Mo2 Pt1 W1 (P4/mmm, no. 123) | PW91 | N(E) within ~0.2 eV of E_F: 0.833 states/eV per atom | Fermi velocity averaged over the Fermi surface: 5.868 10⁵ m/s
HfTa2C3 (P-3m1) | DFT-PBE | N(E) within ~0.2 eV of E_F: 0.267 states/eV per atom
Pt1 Ru1 Si2 Zr1 (I-4m2, no. 119), using the ZrRuNiSi2 cell parameters | DFT (r2SCAN) | N(E) within ~0.2 eV of E_F: 0.323 states/eV per atom
Au1 Bi1 In1 (P4/nmm, no. 129) | DFT (r2SCAN) (remark: doubtful) | N(E) within ~0.2 eV of E_F: 0.389 states/eV per atom
yttrium dialuminide (Fd-3m, no. 227) | DFT-PBEsol | N(E) within ~0.2 eV of E_F: 0.599 states/eV per atom | polycrystalline shear modulus in the Voigt-Reuss-Hill approximation: 63.66 GPa | isotropic Young's modulus in the Voigt–Reuss–Hill (VRH) scheme: 152.6 GPa | elastic tensor component C11: 182.3 GPa | elastic tensor component C12: 35.40 GPa | elastic tensor component C44: 57.86 GPa [experimental value: C11 171 GPa]
alpha-WB (I41/amd) | DFT-PBEsol | N(E) within ~0.2 eV of E_F: 0.306 states/eV per atom | polycrystalline shear modulus in the Voigt-Reuss-Hill approximation: 217.0 GPa | isotropic Young's modulus in the Voigt–Reuss–Hill (VRH) scheme: 542.7 GPa | elastic tensor component C11: 591.5 GPa | elastic tensor component C12: 247.0 GPa | elastic tensor component C13: 243.9 GPa [experimental value: WB (β, orthorhombic Bf CrB-type, Cmcm): Young's modulus 608 GPa]
Cu1 Li2 Sb1 (P63/mmc, no. 194) | rSCAN | N(E) within ~0.2 eV of E_F: 0.074 states/eV per atom
Cu1 Y1 (Pm-3m, no. 221) | DFT-PBEsol | N(E) within ~0.2 eV of E_F: 0.581 states/eV per atom | Fermi velocity averaged over the Fermi surface: 5.833 10⁵ m/s | ħω_p (directional average): 5.217 eV | ρ × λ (directional average): 11.17 10⁻¹⁶ Ω m²
fcc Ca (Fm-3m) | WC | N(E) within ~0.2 eV of E_F: 1.208 states/eV per atom | Fermi velocity averaged over the Fermi surface: 3.979 10⁵ m/s | ħω_p (directional average): 4.427 eV | ρ × λ (directional average): 11.14 10⁻¹⁶ Ω m²
Cu3 Sn1 (Pm-3m, no. 221), using the Pt3Sn cell parameters | DFT-PBEsol | N(E) within ~0.2 eV of E_F: 0.339 states/eV per atom | Fermi velocity averaged over the Fermi surface: 10.12 10⁵ m/s
Ga2 La1 Pd2 (I4/mmm, no. 139) | DFT-PBEsol | N(E) within ~0.2 eV of E_F: 0.801 states/eV per atom
sodium zinc antimonide (P4/nmm, no. 129), at 2 gigapascals | DFT-PBEsol | N(E) within ~0.2 eV of E_F: 0.092 states/eV per atom | ħω_p (directional average): 1.726 eV | basal-plane Drude plasma energy ħω_p: 2.082 eV | intraband plasma energy for polarisation parallel to the c axis: 0.520 eV | ρ × λ (directional average): 90.38 10⁻¹⁶ Ω m² | basal-plane ρλ: 64.47 10⁻¹⁶ Ω m²
O1-lithium titanium disulfide | WC | N(E) within ~0.2 eV of E_F: 0.494 states/eV per atom | Fermi velocity averaged over the Fermi surface: 3.848 10⁵ m/s
Hf2ZrCN2 (P3m1) | DFT-PBE | N(E) within ~0.2 eV of E_F: 0.266 states/eV per atom
Al5 Mo1 Rh1 W1 (P4/mmm, no. 123) | DFT-PBE | N(E) within ~0.2 eV of E_F: 0.738 states/eV per atom
perovskite-type LuRh3B | DFT (r2SCAN) | N(E) within ~0.2 eV of E_F: 0.642 states/eV per atom | ħω_p (directional average): 3.707 eV | ρ × λ (directional average): 12.49 10⁻¹⁶ Ω m²
C15 ZrZn2 (Fd-3m), -3% uniaxial strain along [001] | DFT-PBE | N(E) within ~0.2 eV of E_F: 1.206 states/eV per atom
Pd (Fm-3m), +2.4% uniaxial strain along [001], other dimensions held | DFT-PBEsol | N(E) within ~0.2 eV of E_F: 2.178 states/eV per atom | Fermi velocity averaged over the Fermi surface: 2.920 10⁵ m/s | ħω_p (directional average): 7.286 eV | basal-plane Drude plasma energy ħω_p: 7.276 eV | intraband plasma energy for polarisation parallel to the c axis: 7.305 eV | ρ × λ (directional average): 4.142 10⁻¹⁶ Ω m² [experimental value: unstrained Pd (Fm-3m): plasma energy 6.5 eV (crystalline, Drude fit), plasma energy 5.5 eV, plasma energy 5.67 eV (from infrared Drude fit, optical)]
Nb1 Zn2 (Fd-3m, no. 227) | DFT (r2SCAN) | N(E) within ~0.2 eV of E_F: 0.386 states/eV per atom | polycrystalline shear modulus in the Voigt-Reuss-Hill approximation: 97.77 GPa | isotropic Young's modulus in the Voigt–Reuss–Hill (VRH) scheme: 242.7 GPa | elastic tensor component C11: 295.0 GPa | elastic tensor component C12: 86.82 GPa | elastic tensor component C44: 93.76 GPa
Al5 Mo3 (P4/mmm, no. 123), using the Nb3Al5 cell parameters | DFT (LDA) | N(E) within ~0.2 eV of E_F: 0.883 states/eV per atom
delta-Al3Ni2 (P-3m1), +1% uniaxial strain along [0001] | LDA (VWN) | N(E) within ~0.2 eV of E_F: 0.260 states/eV per atom
cubic zirconium nitride | revPBE | N(E) within ~0.2 eV of E_F: 0.327 states/eV per atom | Fermi velocity averaged over the Fermi surface: 10.31 10⁵ m/s
B32 LiZn | DFT (r2SCAN) | N(E) within ~0.2 eV of E_F: 0.292 states/eV per atom | Fermi velocity averaged over the Fermi surface: 10.66 10⁵ m/s | ħω_p (directional average): 8.084 eV | ρ × λ (directional average): 8.449 10⁻¹⁶ Ω m²
B2 RuAl (Pm-3m) | optB88-vdW | N(E) within ~0.2 eV of E_F: 0.820 states/eV per atom | Fermi velocity averaged over the Fermi surface: 5.389 10⁵ m/s | ħω_p (directional average): 7.707 eV | ρ × λ (directional average): 5.663 10⁻¹⁶ Ω m²
Mo2 Ti1 (P-3m1, no. 164) | DFT-PBEsol | N(E) within ~0.2 eV of E_F: 1.023 states/eV per atom | Fermi velocity averaged over the Fermi surface: 3.995 10⁵ m/s | polycrystalline shear modulus in the Voigt-Reuss-Hill approximation: 72.50 GPa | isotropic Young's modulus in the Voigt–Reuss–Hill (VRH) scheme: 195.6 GPa | elastic tensor component C11: 313.1 GPa | elastic tensor component C12: 162.3 GPa
CsCl-type LiAg | DFT-PBEsol | N(E) within ~0.2 eV of E_F: 0.294 states/eV per atom | Fermi velocity averaged over the Fermi surface: 9.078 10⁵ m/s | ħω_p (directional average): 7.677 eV | ρ × λ (directional average): 9.424 10⁻¹⁶ Ω m²
Ag1 Ti1 (P4/nmm, no. 129) | rev-vdW-DF2 | N(E) within ~0.2 eV of E_F: 0.597 states/eV per atom | Fermi velocity averaged over the Fermi surface: 3.879 10⁵ m/s
B2 LiHg | PBE+D3 | N(E) within ~0.2 eV of E_F: 0.297 states/eV per atom | Fermi velocity averaged over the Fermi surface: 11.88 10⁵ m/s
Ti2CGe MAX phase (P63/mmc) | DFT (LDA) (remark: doubtful) | N(E) within ~0.2 eV of E_F: 0.378 states/eV per atom
indium (I4/mmm, no. 139) | DFT (r2SCAN) | N(E) within ~0.2 eV of E_F: 0.413 states/eV per atom | Fermi velocity averaged over the Fermi surface: 16.00 10⁵ m/s | elastic tensor component C11: 47.86 GPa | elastic tensor component C12: 39.05 GPa | elastic tensor component C13: 39.20 GPa | elastic tensor component C33: 47.68 GPa [experimental value: C11 44.5 GPa (single crystal, 293 K), C12 39.5 GPa (single crystal, 293 K), C13 41.51 GPa (bct, single crystal, 300 K), C33 44.4 GPa (single crystal, 293 K)]
Hf1 Mo1 Si1 (P3m1, no. 156) | DFT (r2SCAN) | N(E) within ~0.2 eV of E_F: 0.511 states/eV per atom | Fermi velocity averaged over the Fermi surface: 4.047 10⁵ m/s | polycrystalline shear modulus in the Voigt-Reuss-Hill approximation: 42.40 GPa | isotropic Young's modulus in the Voigt–Reuss–Hill (VRH) scheme: 116.3 GPa | elastic tensor component C11: 206.9 GPa | elastic tensor component C12: 99.50 GPa
Ag1 Ir2 Ti1 (P4/mmm, no. 123), using the TiAgAl2 cell parameters | DFT-PBE | N(E) within ~0.2 eV of E_F: 0.894 states/eV per atom | Fermi velocity averaged over the Fermi surface: 2.783 10⁵ m/s